Simulation summary

crystal & symmetry & system & method & remark & result \\
\hline
Br-terminated Si(100)-(2×1), one Br per dimer atom, after substituting F for 3.4 Br per nm² & - & reaction Br(surface) + 1/2 F2(g) → F(surface) + 1/2 Br2(g), 1.18 nm² surface cell & HSE06//r2SCAN+rVV10 & r2SCAN+rVV10 missed its lab check on metals & mean reaction energy between zero coverage and this coverage -2.57 eV \\
wurtzite GaN & P63mc & Zn on Ga's site next to interstitial H, in its lowest form at each charge & r2SCAN & not checked against measurements & lowest eigenvalue of the elastic dipole tensor in charge state 0 (positive for lattice expansion) 7.0 eV; intermediate eigenvalue of the elastic dipole tensor in charge state 0 (positive for lattice expansion) 7.0 eV; largest principal value of the elastic dipole tensor in charge state 0 (positive for lattice expansion) 11.0 eV \\
monoclinic ZrO2 & P21/c & N on O's site next to Ti on Zr's site, charge +2, at a 3-fold site of O, C1 symmetry & RPBE at r2SCAN's lattice & - & N–O bond length at the defect 1.375 angstrom \\
fluorine-terminated bixbyite-type In2O3(111) with a F surface density of 3.4 nm⁻² & - & ligand transfer F* + GaCl3 → Cl* + GaFCl2, which hands Cl to a top In atom (originally bonded to 3 O and 3 F), 1.78 nm² surface cell & RPBE//r2SCAN+rVV10 & not checked against measurements; the reagent may bind far more strongly at the surface's O & adsorption energy before reaction (negative if bound) -0.73 eV \\
K interstitial in a-Ir45Ta55 & - & initial guess: largest voids, structure relaxed, mean across sites & PBEsol on r2SCAN geometries & the same calculation in r2SCAN missed its lab check; a learned potential made the glass; single hops understate the barrier to diffusion & min E_m (single hop) 2.24 eV \\
bond scission in SiH3CH3* to give CH3* and SiH3* on Si-terminated NbSi2(10-12) with a pre-existing F adlayer of 16.3 atoms per nm² & - & surface cell area 1.53 nm² & rev-vdW-DF2 & this method missed its lab check on clean surfaces' barriers; the layer has a lower arrangement that the search missed; the surface itself rearranges; the layer rearranges into a higher form than its reference, and a lower one may exist; may include a further rebuilding of the surface; a lower path, on which other bonds change too, may exist; the clean surface was searched harder than the layer; it binds differently on the clean surface & change in transition-state energy from the clean surface, with both energies relative to the gas 3.92 eV \\
HZO (HfZrO4) & Pc, No. 7 & F–Si defect pair (F(O)–Si(Hf)), polar orthorhombic phase, alternating Hf and Zr (001) planes, +1 charge state, 3-fold coordinated O site, C1 symmetry & RPBE at r2SCAN's lattice & - & ⟨d(Si–O)⟩ over 3 O neighbors of the defect Si 1.637 angstrom; F–Hf bond length at the defect 2.079 angstrom \\
reaction Si2H6* → 2 SiH3* on Ru/Si-terminated CsCl-type RuSi(110) precovered with 14.4 Si per nm² & - & surface cell area 0.97 nm² & harmonic transition-state theory on RPBE//rev-vdW-DF2 & the surface itself rearranges; the reactant is unbound in this method, so this means little & 200 °C forward rate constant, log10(k/s⁻¹) -1.9; 300 °C forward rate constant, log10(k/s⁻¹) 0.5; 400 °C forward rate constant, log10(k/s⁻¹) 2.2 \\
amorphous Ga-Zn mixed oxide with a molar Ga-to-Zn ratio of 5:1 & - & O atom (bonded to 3 Ga and 1 Zn; 3.70 Å from the defect) at interstitial H (charge -1; as H on metal; nearest metals Ga at 1.5 Å, Ga at 2.4 Å, Ga at 2.6 Å, Ga at 3.0 Å and Ga at 3.1 Å) & HSE06 on r2SCAN geometries & such values missed their lab check; a learned potential made the glass; usually not the lowest form at this charge & ¹⁷O NMR quadrupolar coupling parameter C_Q 3.64 MHz \\
surface step H2O* + Cl* → HCl* + OH* on an Ru(0001) slab carrying 5.9 preadsorbed Cl atoms per nm² & - & surface cell area 1.02 nm² & r2SCAN+rVV10//rev-vdW-DF2 & not checked against measurements & reaction energy E_rxn, non-interacting separate adsorbates 1.30 eV \\
the gas-phase ligand exchange InF3 + SiCl4 → InClF2 + SiCl3F & - & - & r2SCAN-D4//ωB97X-D3(BJ) & not checked against measurements & molar reaction enthalpy Δ_rH at T = 298 K -112.8 kJ/mol \\
fluorinated monoclinic HfO2(001), with 7.6 bridging F per nm² & - & surface Hf atom (bonded to 4 O and 2 F, and to O of the adsorbate; 1.0 Å below the adsorbate-free surface's top heavy atom) beside intact adsorbed acetylacetone (enol), coverage 0.95 per nm² & r2SCAN ΔSCF on r2SCAN+rVV10 geometries & its lab check passed, but had no case like this; one of several forms of this termination; the surface is metastable, as it has a lower form; its calibration, in a metal, may not carry over; less sure for a transition metal in a compound & Hf 4f7/2 binding energy (referenced to the vacuum level of the adsorbate-free surface, calibrated to one measured line) 22.68 eV \\
amorphous organosilica (SiCOH) with a quarter of its siloxane linkages replaced by Si-CH2-Si (represented by Si32C16O48H32) & - & one HF molecule, at one cell's bottleneck, in a ring of 11 Si, 5 C and 6 O atoms, centred 1.52 Å from the nearest atom of the undisturbed glass, closest contact F to H 2.17 Å & r2SCAN+rVV10 & not checked against measurements; the glass is a bond-switching model & energy barrier for permeation from the gas phase to the highest saddle point on the most favourable path through the glass -0.16 eV; activation energy for diffusion, from the most stable site to the top of the easiest path through the glass 0.44 eV; zero-point energy correction to the permeation barrier 0.04 eV \\
indium phosphide (InP) & F-43m, No. 216 & decohesion at a (110) layer of interstitial hydrogen atoms, areal density of H 2.03 per nm² (1 every 2 planar primitive cells), neutral cell, cut across a 2.09 Å interlayer gap, mixed In/P termination on each face & r2SCAN & - & traction at a rigid opening displacement of 0.25 Å 9.31 GPa; traction at a rigid opening displacement of 0.45 Å 12.3 GPa; traction at a rigid opening displacement of 0.61 Å 12.8 GPa; traction at a rigid opening displacement of 0.65 Å 12.8 GPa; traction at a rigid opening displacement of 0.9 Å 11.7 GPa; traction at a rigid opening displacement of 1.4 Å 7.34 GPa \\
wurtzite aluminum nitride & P63mc, No. 186 & Mg–H defect pair (Mg(Al)–H(i)), charge +1, spin 1/2, about Cs symmetry, nucleus: Al with 4 N at 1.89 Å, 2.9 Å from the atom with the most spin & r2SCAN on HSE06 geometries & - & ²⁷Al C_Q 1.19 MHz; integrated spin magnetization in the atom's Voronoi volume -0.004 electrons \\
cluster of 5 Co atoms on α-cristobalite SiO2(101) terminated by 2.4 OSi(CH3)3 and 2.4 OH groups per square nanometer & - & lowest-energy structure found, unreacted with the surface & r2SCAN+rVV10 & this method missed its lab check; may include a change of the surface itself; an atom lies within the surface; rests on an intact structure that is metastable against reacting with the surface; the reference is hcp Co, though this method puts fcc lower & ΔE per atom relative to bulk metal 2.42 eV \\
La interstitial in a-W4N & - & initial guess: largest voids, structure relaxed, mean across sites & PBEsol on r2SCAN geometries & not checked against measurements; a learned potential made the glass & solution energy relative to bulk La 1.65 eV \\
pristine (001) facet of C54-type TiSi2 & - & Ti atom (bonded to 4 Br, and to 2 Si and 2 Ti of the surface) of intact adsorbed TiBr4, areal coverage of 0.64 per square nanometer & PBEsol ΔSCF on r2SCAN+rVV10 geometries & its lab check passed, but had no case like this; the thin slab distorts; the surface is metastable, as it has a lower form; partly dissociated, with a bond stretched by over 18%; its calibration, in a metal, may not carry over; less sure for a transition metal in a compound & Ti 2p3/2 core-level binding energy relative to E_F (calibrated against one experimental peak) 454.31 eV \\
V_O + N near the interface of a-HfO2 on a-In2O3 & - & in the amorphous In2O3, 6.5 Å away from interface 1 & r2SCAN & one site in one model; one charge is only metastable; the glass itself may hold the carrier; the defect moves or rebonds away from this site; includes a wider rearrangement of the stack; an unsure charge correction; its depth differs with its charge; the same calculation in HSE06 missed its lab check & (+5/+4) charge transition level above the VBM of amorphous In2O3 1.57 eV \\
aqueous Si-O bond scission in Si(CH3)2(OH)-OSi(OH)3 (low-k OSG cluster model) by 2 HF & - & 1 M pre-complexed etchant, +3 explicit H2O, associative route, alternative to the lowest route found & ωB97M-V/C-PCM//B3LYP-D4 & this method missed its lab check & effective activation Gibbs energy at 25 °C (maximum rise above the lowest preceding minimum, reactants included) 80.1 kJ/mol \\
gas-phase dissociative electron attachment e⁻ + NbO(OH)(OiPr)2 → NbO(OH)(OiPr)⁻ + OiPr & - & - & PBE0-D3(BJ)//ωB97X-D3(BJ) & not checked against measurements & thermochemical threshold at 0 K 3.81 eV \\
IrCl(CO)3 adsorbed on Ir(111) already carrying 7.8 O adatoms per square nanometre & - & surface cell area 1.03 nm² & RPBE//rev-vdW-DF2 & the same calculation in rev-vdW-DF2 missed its lab check on clean surfaces & adsorption energy ΔE_ads (exothermic negative) -0.06 eV \\
amorphous In-Ga mixed oxide with a molar In-to-Ga ratio of 1:1 & - & Ga atom (bonded to 4 O; 3.56 Å from the defect) at an O vacancy (charge +2; the missing O was bonded to 4 In; nearest metals In at 2.1 Å, In at 2.2 Å, In at 2.2 Å, In at 2.2 Å and Ga at 3.4 Å) & r2SCAN & not checked against measurements; a learned potential made the glass; without the cell's charged background, about 0.2 eV higher per unit of positive charge; with the core hole its sign may differ & initial-state Ga 1s binding energy relative to the average for gallium in the defect-free film 0.14 eV; change in the atom's initial-state Ga 1s binding energy on introducing the defect 0.27 eV \\
polar orthorhombic (Pca21) Hf0.5Zr0.5O2 with Y on 9.38% of the cation sites and V on 9.38% of the cation sites & - & stress-free, one quasi-random Hf13Zr13Y3V3O64 cell & r2SCAN+rVV10 & not checked against measurements; the polar phase is strongly distorted; uncertain, as one strain is very soft & B_H 147 GPa; shear modulus G (VRH) 48 GPa \\